Calculated properties

Task: estimate the r²SCAN result for IrY (space group Pnma, no. 62).
Answer: root-mean-square Fermi velocity 3.69 10⁵ m/s

Task: estimate the r²SCAN result for Chevrel-phase Mo6AgS8.
Answer: root-mean-square Fermi velocity 2.04 10⁵ m/s and ratio of the highest to the lowest plasma frequency 1.20